A neutral I vacancy (site 1 of 3) in Na4AgI5 (R-3m) (30-atom cell) was studied in hybrid DFT (HSE06), where its calculated widest gap near the Fermi level equals 2.398 eV, its calculated gap between filled and empty levels equals 0.355 eV, its net spin moment of the cell equals 1 μB and its largest spin moment on one atom equals 0.022 μB.

Si5C7 (Pm) was studied in r2SCAN0, where its calculated widest gap near the Fermi level equals 2.309 eV and its calculated gap between filled and empty levels equals 2.309 eV.

SrMg₂Pt (R3m) was studied in DFT (r2SCAN), where its calculated band gap equals 0.00 eV.

Within rMS-RPBEl, a two-dimensional structure of TiMo₂S₃Se₃ (Cm) (1L) (remark: doubtful) is found to have an ionization potential of 5.77 eV.

The (100) face of GaAl₂PSb₂ (Imm2) (6.3 Å thick) was studied in hybrid DFT (HSE06), where its calculated smallest direct gap equals 0.980 eV.

Nb2VPd9 (P4/mmm) was studied in PBEsol+DMFT, where its largest lasting moment of a d shell in the paramagnet equals 2.911 μB and its largest instantaneous moment of a d shell equals 3.133 μB.

BaPtZn (P6̄m2) was studied in MACE-MPA-0 (machine-learned potential), where its volume equals 26.8 Å³ per atom.

A two-dimensional structure of Nb₃Te₂ (I4/mmm) (2-layer) was studied in vdW-DF3-opt2, where its density of states within about 0.2 eV of the Fermi level equals 0.493 states/eV per atom.

A neutral P-on-Ga antisite in Ga2Al3P3Sb2 (Imm2) (30-atom cell) was studied in hybrid DFT (HSE06), where its calculated widest gap near the Fermi level equals 0.729 eV and its calculated gap between filled and empty levels equals 0.729 eV.

Mercury on the copper site (Hg(Cu)) in Cu₂ZnSiS₂Se₂ (C2) (1 out of 8) was studied in DFT-PBEsol, where its calculated widest gap near the Fermi level equals 0.534 eV and its calculated gap between filled and empty levels equals 0.000 eV.

The (010) face of BiSO₃F (P2₁/m) (14.2 Å thick) was studied in HSEsol+SOC (remark: doubtful: it includes the strain energy of another functional's geometry), where its surface energy equals 0.24 J/m².

Within N12, Pb substituting for Na (site 3 of 3) in Na3InCl6 (R3) (1 in 9) is found to have a net spin moment of the cell of 1 μB and a largest spin moment on one atom of 0.344 μB.

Within DFT-PBEsol, Mg₃Y₃Pt₂Al (P6̄2m) is found to have an elastic constant C33 of 99.34 GPa, an elastic constant C44 of 49.67 GPa, a Poisson's ratio (Hill average) of 0.333, a longitudinal speed of sound in a polycrystal of 4.277 km/s, a transverse speed of sound in a polycrystal of 2.140 km/s and an elastic Debye temperature of 257.2 K.

NbW₃S₃Se₅ (Cm) was studied in r2SCAN+D3(BJ), where its density of states within about 0.4 eV of the Fermi level equals 0.285 states/eV per atom.

Cd substituting for Ga in Mg4In5Ga (P4/mmm) (1 in 4) was studied in DFT-PBEsol (remark: doubtful), where its substitution energy equals -0.04 eV.

Aluminum on the manganese site (Al(Mn)) in Ba₂MnS₃ (Pnma) (with 25% aluminum) was studied in PBEsol+SOC (remark: not the ground state; doubtful: the moment doesn't fit the electron count, so bands are partly filled on this k-mesh), where its calculated widest gap near the Fermi level equals 0.304 eV and its calculated gap between filled and empty levels equals 0.000 eV.

A neutral titanium-on-copper antisite (Ti(Cu)) in TiRhPdCu (Pmmm) (32 atoms per supercell) was studied in DFT-PBEsol, where its density of states within about 0.4 eV of the Fermi level equals 0.565 states/eV per atom.

Within hybrid DFT (HSE06), a neutral Nb-on-W antisite in TaNb2WP4 (Pmm2) (32-atom cell, from the pure elements) (remark: doubtful: it includes the strain energy of another functional's geometry) is found to have a formation energy of -1.55 eV.

Neutral interstitial hydrogen (Hᵢ) in K₂NbRuO₆ (Fm3̄m) (relative to the pure elements, supercell of 40 atoms) was studied in r2SCAN+SOC (remark: doubtful: it includes the strain energy of another functional's geometry), where its formation energy equals -0.44 eV.

A neutral vacant hafnium site (Va(Hf)) (site 1 of 2) in BaHf₄S₈ (R3̄m) (relative to the pure elements, supercell of 26 atoms) was studied in DFT-PBEsol, where its formation energy equals 5.22 eV.

A neutral Au-on-Zr antisite in Zr4AuGa (P4/mcc) (24-atom cell) was studied in vdW-DF-C09, where its density of states within about 0.4 eV of the Fermi level equals 1.069 states/eV per atom.

Within DFT-PBEsol, the (110) face of HfTaMn₂ (P4/mmm) (6.5 Å thick) is found to have a work function of 4.51 eV.

Bismuth on the tungsten site (Bi(W)) (11-fold site) in WAl₄ (P1) (1 out of 6) was studied in DFT (r2SCAN), where its substitution energy equals 3.72 eV.

Neutral interstitial hydrogen (Hᵢ) in InGa₄N₅ (Cm) (30 atoms per supercell) was studied in DFT (r2SCAN), where its largest shift of a host atom equals 0.234 Å.